Calculated properties

* amorphous SiO2 with 1.4 free OH per nm², ligand transfer O* + COF2 → O-COF* + F*, which hands F to a top Si atom (originally bonded to 4 O), 1.45 nm² cell: ωB97M-V//r2SCAN+rVV10 (remark: not checked against measurements; one patch of a glass that a learned potential made; the site is in a strained three-membered ring; the surface is metastable, as it has a lower form) ΔE_ads before reaction (negative if bound) -0.37 eV, reaction energy from the separated reactants to the product -2.22 eV